formula	symmetry	case	method	remark	result
amorphous indium gallium oxide with an atomic In:Ga ratio of 1:5	-	In atom (neighbours O at 2.07, 2.12, 2.13, 2.15 and 2.19 Å; nearest metal Ga at 3.05 Å; 4.55 Å from the defect) at an O vacancy (charge +1; the missing O was bonded to 3 Ga; nearest metals Ga at 1.9 Å, Ga at 2.0 Å, Ga at 2.4 Å, Ga at 2.9 Å and In at 3.7 Å)	r²SCAN	not checked against measurements; a learned potential made the glass; this method's Ga and In couplings were 30 to 70% too small in two measured radicals; the isotropic part lacks core polarization; this form is never the stable one in HSE06	A_iso(¹¹⁵In) 54.6 MHz; smallest-magnitude eigenvalue of the In-115 hyperfine matrix 52.8 MHz; ¹¹⁵In hyperfine coupling tensor principal component (intermediate in magnitude) 53.0 MHz; ¹¹⁵In hyperfine interaction along the principal axis of strongest coupling 58.1 MHz
gallium monophosphide	-	magnesium-vacancy pair (Mg_{Ga}–V_{P}), charge -3, spin 1/2, about Cs symmetry, nucleus: P with 3 Ga at 2.33 to 2.34 Å and 1 Mg at 2.59 Å, 4.28 Å from the atom with the most spin, mean of 2 alike	r2SCAN on HSE06 geometries	the isotropic part lacks core polarization	isotropic ³¹P hyperfine coupling constant 30.8 MHz; anisotropic part of the ³¹P hyperfine tensor, (A∥ − a_iso)/2 3.15 MHz
amorphous indium zinc oxide with an atomic In:Zn ratio of 1:5	-	Zn atom (bonded to 3 O; to 4 O without the defect; 1.67 Å from the defect) at an O vacancy (charge 0; the missing O was bonded to 2 In and 2 Zn; nearest metals Zn at 1.7 Å, In at 1.9 Å, In at 2.3 Å, Zn at 2.3 Å and Zn at 2.9 Å)	LAK on r2SCAN geometries	such values missed their lab check; a learned potential made the glass; it may ionize in a larger cell	⁶⁷Zn NQCC (C_Q) -15.1 MHz
baddeleyite-type hafnium(IV) oxide	-	calcium-sulfur pair (Ca_{Hf}–S_{O}), charge -2, on the O site with 3 Hf at 2.04 to 2.14 Å, atom: Hf with 6 O at 2.06 to 2.22 Å and 1 S at 2.40 Å, 2.4 Å from the defect	HSE06 ΔSCF on r2SCAN geometries	such values missed their lab check, which had only other elements; the frozen core may make Hf's shifts 10 to 20% too large	Hf 4f core-level binding energy shift from the defect-free crystal -0.69 eV
In on Hf's site near the interface of amorphous HfO2 on amorphous In3GaZn2O8	-	0.0 Å into the amorphous In3GaZn2O8 from interface 1, at a site bonded to 6 O	HSE	one site in one model; a metastable level; the glass itself may hold the carrier; this method missed its lab check	E(0/-1) − E_V, with E_V of amorphous In₃GaZn₂O₈ 0.75 eV; trap level (0/-1) below E_C of a-In₃GaZn₂O₈ 1.52 eV; E(0/-1) − E_V, with E_V of amorphous HfO₂ 1.16 eV; trap level (0/-1) below E_C of a-HfO₂ 4.39 eV
cobalt disilicide	Fm3̄m, cubic	migration of the fluorine interstitial	RPBE + harmonic transition-state theory on rescaled r2SCAN geometries and vibrations	not checked against measurements; reaching this path from the most stable site may cost more	common logarithm of the diffusion constant in m² s⁻¹ at 100 °C -26.3; common logarithm of the diffusion constant in m² s⁻¹ at 400 °C -17.9; common logarithm of the diffusion constant in m² s⁻¹ at 800 °C -14.0; Arrhenius activation energy E_a of diffusion at 400 °C 1.39 eV; log10 of the diffusion pre-exponential factor D_0 (m²/s) at 400 °C -7.5
amorphous indium gallium zinc oxide with an atomic ratio of In:Ga:Zn = 1:3:6	-	In atom (bonded to 4 O; 3.06 Å from the defect) at an O vacancy holding one H (charge -1; as H on metal; the missing O was bonded to 4 Zn; nearest metals Zn at 1.6 Å, Zn at 1.8 Å, Zn at 1.8 Å, Zn at 2.3 Å and Zn at 3.1 Å)	r²SCAN	not checked against measurements; a learned potential made the glass; metals trap two of the electrons, and in HSE06 such forms are almost never as stable as charge +1; without the cell's charged background, about 0.2 eV higher per unit of positive charge; with the core hole its sign may differ	initial-state In 1s binding energy relative to the average for indium in the defect-free film 0.21 eV; initial-state In 1s core-level binding energy shift relative to the same atom in the defect-free structure -0.07 eV
ditantalum carbide	P3̄m1, trigonal	chlorine at an interstitial site (Clᵢ), alternative low-energy site, Cl kicks out a host C atom and occupies its site, coordinated by 6 Ta and 1 C, 0.22 Å from the nearest ideal C position, with host C displaced off-lattice	r²SCAN	rough, from a coarse k-mesh	relaxation volume ΔV_rel 12.3 Å^3
layered hexagonal Al₀.₇₅Sc₀.₂₅N alloyed with Mg and Si (4.17% and 4.17% of the cation sublattice, respectively), flat layers imposed	-	zero pressure, one Al₃₂Sc₁₂Si₂Mg₂N₄₈ SQS	r2SCAN+rVV10	the same calculation in HSE06 missed its lab check	computed band gap E_g (counting any defect levels) 2.30 eV
Al₄Sb₃As	P4̄3m, cubic	substitutional silver on the aluminum site (Ag_{Al}), ordered alloy, elemental reference states for all atomic chemical potentials	r2SCAN+rVV10 with HSE06 band edges + a polaron self-interaction correction	not checked against measurements	formation energy (E_F = E_g/2) 2.01 eV; favored charge state for the Fermi level at the gap center -1 e
rhombohedral lanthanum aluminium oxide	R3̄c, rhombohedral	migration of the helium interstitial, path: the lowest for long-range travel, charge 0	GGA-PBEsol	rough, as the host's stress is far from linear; depends on the cell's size; not checked against measurements	activation volume for migration (positive when the barrier increases with pressure) 1.8 Å^3; dE_m/dε for in-plane biaxial strain, (001) plane (ε > 0 in tension) -160 meV/%; lower limit over orientations of the slope of hopping barrier versus tensile strain, uniaxial loading along [100] -173 meV/%; max. dE_m/dε over orientations (uniaxial stress ∥ [100], tensile ε > 0) 55 meV/%
amorphous indium gallium zinc oxide with an atomic ratio of In:Ga:Zn = 2:1:2	-	O atom (neighbours Ga at 1.88 Å (which has 5 O), Zn at 2.04 Å (4 O), In at 2.18 Å (4 O), In at 2.25 Å (6 O); 2.43 Å from the defect) at an O vacancy (charge +2; the missing O was bonded to 2 In and 1 Zn; nearest metals In at 1.7 Å, In at 2.4 Å, Zn at 2.8 Å, Ga at 3.1 Å and Zn at 3.5 Å)	HSE06 ΔSCF on r2SCAN geometries	not checked against measurements; a learned potential made the glass; without the cell's charged background, about 0.2 eV higher per unit of positive charge	core-electron binding energy shift ΔCEBE of O 1s from the O mean in the defect-free film 0.76 eV